Simulation summary

Compound	Space group	System	Functional	Density of states within about 0.4 eV of the Fermi energy [states/eV per atom]
Ge$_3$Sn	P3m1	Al$_{\mathrm{Ge}}$ (next to 1 Ge and 3 Sn), substituted fraction x = 1/27	r2SCAN meta-GGA	0.108
half-Heusler NbCoSb	-	Sn$_{\mathrm{Sb}}$, substituted fraction x = 1/8	rev-vdW-DF2	1.184